Calculated properties

- clean Ru(0001) surface, C atom (in CH3Al; bonded to 3 H and Al) of reacted AlHMe2 (split into CH4Al (on Ru) and CH3 (on Ru)), coverage 0.99 per nm²: PBEsol ΔSCF on r2SCAN+rVV10 geometries (remark: not checked against measurements; other products may be lower) core-level C 1s binding-energy shift (relative to C bonded to 3 H and Al in gaseous AlHMe2, after adding the adsorbate-free surface's work function) -1.13 eV
- Al0.67Sc0.33N (wurtzite, anion-site occupancy: C 4.17%, O 4.17%), stress-free, one quasi-random Al32Sc16C2N44O2 cell: r2SCAN+rVV10 low-frequency dielectric constant for E ⊥ c, clamped cell 9.58, static dielectric constant along c at fixed strain 14.10
- aluminium oxide(10-10) slab (R-3c, No. 167), corundum-type structure, 12.4 Å slab, relaxed in the 1×1 cell, cut between atomic planes 1.15 Å apart, with O outermost on both sides, for the outermost O atom: DFT (r2SCAN) (remark: may depend on the slab's thickness) atomic displacement along the outward surface normal from the bulk-truncated position 0.26 Å, in-plane shift Δr_∥ from the bulk lattice site 0.46 Å, partial charge from Bader analysis -1.64 e, minimum O-Al distance 1.762 Å
- amorphous SiO2 surface bearing 4.1 OH groups per nm², HfCl4 adsorbed on a full inhibitor layer of (dimethylamino)trimethylsilane (bound by SiMe3(NMe2) + H* → SiC3H9* + C2H7N; 2.8 per nm²), 1.45 nm² cell: r2SCAN+rVV10 (remark: not checked against measurements; one patch of a glass that a learned potential made; the slab has a lower form) E_ads of the molecule (negative = bound) -0.53 eV
- gas-phase reaction SnEtCl3 → SnHCl3 + C2H4: ωB97M-V//PBE0-D3(BJ) (remark: not checked against measurements) enthalpy change of the reaction at 298 K 132.1 kJ mol⁻¹, ΔG_rxn at 298 K and 1 bar 90 kJ mol⁻¹, ΔG_rxn at 500 K and 1 bar 59 kJ mol⁻¹, ΔG_rxn at 700 K and 1 bar 28 kJ mol⁻¹
- amorphous indium gallium zinc oxide with an atomic ratio of In:Ga:Zn = 2:1:2, O atom (bonded to 1 Ga and 2 Zn at 1.82 to 1.96 Å), defect-free, quenched sample 2: DFT (r2SCAN) (remark: such values missed their lab check; a learned potential made the glass) ¹⁷O quadrupole coupling constant (C_Q) -3.68 MHz, asymmetry parameter of the nuclear quadrupole interaction 0.89
- reaction Al(CH3)3Cl* + RuCl(CO)3* → Ru(CH3)Cl(CO)3* + Al(CH3)2Cl* on the Al-terminated RuAl(100) surface: optB88-vdW//rev-vdW-DF2 (remark: this method puts whole depositions too far uphill; an adsorbate has partly split) ΔE of reaction with adsorbates at infinite separation 0.60 eV
- Zr (P63/mmc), dissolved Ag: DFT (r2SCAN) (remark: this method missed its lab check) Q_int (equilibrium, from the most stable site) 2.45 eV
- free-standing wurtzite (P6_3mc) AlN(0001) slab with 6 cation layers, 2×2 cell, with 2 × (Cl⁻ added on the positive face and H⁺ added on the negative face) per 33 Å² cell: r2SCAN+rVV10 (remark: not checked against measurements) expansion (+) or contraction (−) of the 1–2 cation layer spacing relative to bulk (numbering starts at the face the polarization points toward) -3.3 %, expansion (+) or contraction (−) of the 2–3 cation layer spacing relative to bulk (numbering starts at the face the polarization points toward) -1.8 %, expansion (+) or contraction (−) of the 3–4 cation layer spacing relative to bulk (numbering starts at the face the polarization points toward) -2.2 %, expansion (+) or contraction (−) of the 4–5 cation layer spacing relative to bulk (numbering starts at the face the polarization points toward) -2.0 %, expansion (+) or contraction (−) of the 5–6 cation layer spacing relative to bulk (numbering starts at the face the polarization points toward) -3.0 %
- dissociation of adsorbed HCOOH into adsorbed HCOO and H on Rh(111) with 1.9 preadsorbed Cp ligands per nm², 1.57 nm² cell: harmonic transition-state theory on r2SCAN+rVV10//rev-vdW-DF2 (remark: the same calculation in rev-vdW-DF2 missed its lab check on clean surfaces' barriers; the slab's lower magnetic state isn't used) log10 of the reverse reaction rate per site in s⁻¹ at unit coverages and 300 °C 4.0
- the gas-phase dissociative ionization e⁻ + RuBr(CO)4 → Ru(CO)4 + Br⁺ + 2 e⁻: r2SCAN-D4//ωB97X-D3(BJ) (remark: not checked against measurements) 0 K thermochemical threshold energy 14.28 eV
- gas-phase reaction MoO2Br → MoO2 + Br: PBE0-D3(BJ) (remark: not checked against measurements) molar reaction enthalpy at 298 K 379.7 kJ mol⁻¹, reaction entropy change, ΔS_r, at 298 K and 1 bar 119 J/(mol K)
- CrB-type ZrAl (Cmcm): DFT (r2SCAN) (remark: not checked against measurements) Zr s contribution to the projected density of states at the Fermi level 1 %, Zr-p fraction of the projected DOS at the Fermi energy 2 %, PDOS_Zr-d(E_F)/ΣPDOS(E_F) 80 %, Al s contribution to the projected density of states at the Fermi level 2 %, Al-p fraction of the projected DOS at the Fermi energy 14 %, PDOS_Al-d(E_F)/ΣPDOS(E_F) 1 %
- elemental silicon, vanadium interstitial defect, with the pure elements as reservoirs: r2SCAN with HSE06 band edges (remark: a lower state may be missing) formation energy ΔE_f with the Fermi level at the center of the bandgap 1.55 eV, q minimizing the formation energy E_f(q) at E_F = E_g/2 above the VBM 1 e
- EtSH adsorbed on TiN(111), with a full layer of O in the places of the next N, and H on one O in three, coverage 1.08 per nm², intact: rev-vdW-DF2 (remark: not checked against measurements; an idealized termination) adsorption energy, defined as E(adsorbate/surface) − E(surface) − E(free adsorbate) -0.64 eV
- niobium monoarsenide (I41md, No. 109), free-standing [110] nanowire (d = 0.43 nm), 4 atoms per repeat, as Nb2As2: DFT (r2SCAN) (remark: magnetic here, unlike the bulk, perhaps spuriously) average change in bond distances from the unrelaxed bulk cut to the optimized geometry -3.6 %, largest center-to-center distance between atoms across the nanowire 3.2 Å
- SiC (P63mc), Ti on Si's site at the quadruple Shockley stacking fault (4,4) on (0001), 4H polytype, Zhdanov numbers counted towards the Si face, charge 0: r2SCAN (VASP) (remark: not checked against measurements) E_seg (site nearest the SF plane vs. bulk k site, negative = bound) 0.103 eV, segregation energy at the most favorable site near the fault (relative to the bulk cubic site, negative if bound) 0.007 eV
- amorphous In-Zn oxide (In:Zn = 1:5), O atom (bonded to 2 In and 2 Zn; 3.45 Å from the defect) at interstitial H (charge +1; as a hydroxyl; nearest metals Zn at 2.5 Å, Zn at 2.5 Å, Zn at 2.6 Å, Zn at 2.7 Å and Zn at 2.8 Å): LAK on r2SCAN geometries (remark: such values missed their lab check; a learned potential made the glass; includes a lasting rearrangement of the glass) ¹⁷O quadrupole coupling constant (C_Q) 3.01 MHz
- gas-phase electron-impact dissociative ionization e + TaI4 → TaI3⁺ + I + 2e: r2SCAN-D4//ωB97X-D3(BJ) (remark: not checked against measurements; includes a large, rough spin-orbit shift) 0 K thermochemical threshold energy 10.07 eV
- the first transition state in the aqueous cleavage of the Si-N bond of Si(NHSiH3)2(OH)-NHSiH3 (a cluster model of silicon nitride) by acid hydrolysis with H3O⁺, 3 further explicit waters, etchant at 1 mol/L, associative path; at this point: Si-O forms: B3LYP-D4/C-PCM interatomic distance r(Si-N) for the bond to the departing group 1.887 Å, absolute value of the imaginary frequency 30 cm-1, d(Si–O) of the forming bond 2.717 Å, ∠(forming bond, bond to LG) 177 °
- initially clean monoclinic ZrO2(-111) with 10.5 HF per nm² adsorbed, 1.33 nm² cell: r2SCAN+rVV10 (remark: a rebuilt layer, which a real surface needn't reach) initial mean Bader charge on lifted surface O with 2 bonds to added H -1.29 e, average Bader atomic charge after the modification, for lifted surface O bonded to 2 of the added H -1.22 e, mean d(O–Zr) of intact back bonds before modification (lifted surface O bearing 2 added H) 2.129 Å, mean d(O–Zr) of intact back bonds after modification (lifted surface O bearing 2 added H) 2.288 Å
- Au-In compound AuIn2 (Fm-3m, No. 225): r2SCAN with spin–orbit coupling + Boltzmann transport (remark: the same calculation in r2SCAN missed its lab check) carrier mean free path of the electrons at 295 K, as the ρλ product over the electron-phonon resistivity 13.5 nm, current-weighted electron MFP at 295 K 14.4 nm
- amorphous indium gallium zinc oxide with an atomic ratio of In:Ga:Zn = 2:1:1, Ga atom (bonded to 5 O and 1 H; to 5 O without the defect; 2.05 Å from the defect) at interstitial H (charge -1; as H on metal; nearest metals Zn at 1.5 Å, Ga at 2.1 Å, In at 2.6 Å, In at 3.2 Å and Ga at 3.5 Å): DFT (r2SCAN) (remark: not checked against measurements; a learned potential made the glass; usually not the lowest form at this charge; without the cell's charged background, about 0.2 eV higher per unit of positive charge; with the core hole its sign may differ) Ga 1s BE shift (initial state only) vs. mean Ga BE of the defect-free film 0.11 eV, initial-state ΔBE(Ga 1s) vs. the same atom without the defect -0.09 eV
- bare c(4×4)β-reconstructed GaAs(001) surface, reaction Al(CH3)3(g) → Al(CH3)2* + CH3* (dissociative adsorption) at the two atoms of one dimer (bare As and bare As), the dimer is the middle one of its block, 1.28 nm² cell: transition-state theory on rev-vdW-DF2//r2SCAN+rVV10 (remark: r2SCAN+rVV10 missed its lab check on barriers) common logarithm of the barrier-crossing frequency per free site, in s⁻¹, from the gas at 1 Torr and 400 °C -7.1, common logarithm of the barrier-crossing frequency per free site, in s⁻¹, from the gas at 1 Torr and 550 °C -5.7, common logarithm of the barrier-crossing frequency per free site, in s⁻¹, from the gas at 1 Torr and 700 °C -4.8, log k (base 10, s⁻¹) referenced to the adsorbed state, T = 400 °C 1.2, log k (base 10, s⁻¹) referenced to the adsorbed state, T = 550 °C 3.2, log k (base 10, s⁻¹) referenced to the adsorbed state, T = 700 °C 4.6